Formula & Symmetry & Case & Method & Remark & Result \\
\hline
rutile-phase TiO$_2$ containing 1 Nd and 1 Ta in place of Ti atoms per 8 formula units & - & lowest-energy configuration found, relaxed to zero stress, space group P1, ideal rutile axes with a ≤ b, single domain at 0 K and constant strain & LDA & the same calculation in r2SCAN+rVV10 missed its lab check; functionals give different forms of the rutile cell; a very soft mode makes the permittivity uncertain along one axis; functionals disagree over twofold along one direction; the cell is polar, so this may be a frozen ferroelectric's response; undoped rutile TiO2 comes out much too soft & mean static permittivity 102; static permittivity along a 83.8; static permittivity along b 107; static permittivity along c 115 \\
RuAl & Pm-3m & interstitial P & r2SCAN & a host atom left its site as it relaxed & relaxation volume (216-site supercell) 21.7 Å³; distance from the defect atom to the nearest Al atom 2.16 Å; Bader charge of the P defect atom -0.88 e \\
a-InGaZnO$_4$ (low density, 4.75 g/cc) & - & O atom (bonded to 1 In, 1 Ga and 1 Zn at 1.85 to 2.13 Å), defect-free, melt-quenched sample 6 & r2SCAN with semicore states & such values missed their lab check; a learned potential made the glass; the sign means little, as η is near 1 & quadrupole coupling C_Q of ¹⁷O 5.13 MHz \\
amorphous In-Ga oxide (In:Ga = 3:1) & - & O atom (bonded to 4 In; 3.62 Å from the defect) at an O vacancy (charge +2; the missing O was bonded to 3 In and 1 Ga; nearest metals In at 2.2 Å, Ga at 2.3 Å, In at 2.3 Å, In at 2.8 Å and Ga at 3.1 Å) & LAK on r2SCAN geometries & such values missed their lab check; a learned potential made the glass; the sign means little, as η is near 1 & quadrupole coupling C_Q of ¹⁷O -2.25 MHz \\
Ge solute at the Σ5(210)[001] STGB in fcc Cu & - & most favorable segregation site, 1 solute per 0.86 nm² & r2SCAN & - & shortest Ge-Cu distance from the solute 2.27 Å; Bader charge of the Ge solute -0.05 e; Voronoi volume of the Ge solute 12.2 Å³ \\
diamond cubic Si & - & H$_{\mathrm{i}}$-C$_{\mathrm{i}}$ complex, overall spin moment 1 μB when the defect charge is 0, 0 μB when it is -1 & HISS + one-dimensional multiphonon theory with HSE06 coupling & such values missed their lab check badly, and real capture can be far faster & direct multiphonon capture cross-section at 300 K (electron capture at charge 0) 3.5e-15 cm² \\
the aqueous oxidation of the Ge-Ge bond of Ge(GeH3)(OH)2-GeH3 (a cluster model of germanium) by peracetic acid & - & 3 further explicit waters, etchant at 1 mol/L, multistep oxidation & B3LYP-D4/C-PCM & this method missed its lab check; ωB97M-V's barriers for Ge and SiGe are far above those from measured etch rates & Gibbs energy rise at 25 °C (between the two points that set ωB97M-V's barrier) 89.1 kJ/mol \\
gas-phase dissociative ionization e⁻ + SrMe → Sr⁺ + CH3 + 2 e⁻ & - & - & PBE0-D3(BJ)//ωB97X-D3(BJ) & not checked against measurements & thermochemical threshold energy at 0 K 7.15 eV \\
gas-phase reaction B(NEt2)3 + HF → BF(NEt2)2 + HNEt2 & - & - & PBE0-D3(BJ) & not checked against measurements & reaction enthalpy at 298 K -68.2 kJ/mol; reaction entropy at 298 K and 1 bar 59 J/(mol K) \\
Mo & Im$\bar{3}$m & C_i–C_i defect pair, supercell of 108 sites, pair distance 3.67 Å, 1 shared host neighbour, each C with 6 neighbouring Mo & PBEsol on rescaled r2SCAN geometries & not checked against measurements; the interaction reaches far, so further shells and periodic images may matter & binding energy (positive if they attract) 0.295 eV \\
wurtzite CdS & P6$_3$mc & point defect Si$_{\mathrm{S}}$ & DD-RSH-CAM & a charge may not be stable & transition level above valence band (-1/-2) 2.69 eV; transition level below conduction band (-1/-2) 0.12 eV \\
Al$_2$O$_3$ on the As-terminated In$_{0.5}$Ga$_{0.5}$As(001) surface & - & model's 2 As atoms bonded to two Al, one Ga and one In in the In0.5Ga0.5As in a stack & PBEsol on HSE06 geometries & atoms' shifts narrowly missed their lab check; one small model of the interface; the alloy is an ordered stand-in & mean initial-state As 3d binding-energy shift (relative to the mean line inside the In0.5Ga0.5As) 0.03 eV; lowest initial-state As 3d binding-energy shift (relative to the mean line inside the In0.5Ga0.5As) -0.16 eV; highest initial-state As 3d binding-energy shift (relative to the mean line inside the In0.5Ga0.5As) 0.22 eV \\
elementary step Si$_3$H$_8$* → SiH$_3$SiHSiH$_3$* + H* at the Co/Si-terminated (100) surface of CoSi & - & - & harmonic transition-state theory on r2SCAN+rVV10//rev-vdW-DF2 & the same calculation in rev-vdW-DF2 missed its lab check on barriers; it probably has a faster way to split; no saddle was found on the path; the slab's lower magnetic state isn't used & log10 of the backward rate constant in s⁻¹ (300 °C, per site at unit coverages) 7.4; log10 of the reaction probability per collision from the gas (300 °C) 0.0 \\
a-SiO$_2$ with a surface OH coverage of 4.1 per nm² & - & reaction O-H* + MoF6 → O-MoF5* + HF at a full inhibitor layer of acetylacetone (enol) (bound by Hacac → C5H7O2* + H*; 0.7 per nm²), at a gas pressure of 10 Pa, in a 1.45 nm² simulation cell & transition-state theory on HSE06-D3(BJ)//r2SCAN+rVV10 & not checked against measurements; one patch of a glass that a learned potential made; the slab has a lower form; with estimated vibrations & Arrhenius activation energy of the reaction from the adsorbed state (400 °C) 0.87 eV; log10 of the rate constant of the reaction from the adsorbed state in s⁻¹ (400 °C) 5.9; log10 of the reverse rate constant in s⁻¹ (400 °C) 7.2; Arrhenius activation energy of desorption of the gaseous product (400 °C) 0.27 eV; log10 of the rate constant of desorption of the gaseous product in s⁻¹ (400 °C) 13.1; log10 of the reaction probability per collision (400 °C) -4.9 \\
gas-phase reaction SeEt2 → SeEt + Et & - & - & a collision-limit estimate on ωB97M-V//PBE0-D3(BJ) & not checked against measurements & log10 of an upper bound on the high-pressure rate constant in s⁻¹ (200 °C) -8.8; log10 of an upper bound on the high-pressure rate constant in s⁻¹ (300 °C) -3.8; log10 of an upper bound on the high-pressure rate constant in s⁻¹ (400 °C) -0.3 \\
adjacent W and Se vacancies in a freestanding 2H-WSe$_2$ monolayer & - & - & rev-vdW-DF2 & not checked against measurements & binding energy (positive if they attract) (between neutral defects) 1.83 eV \\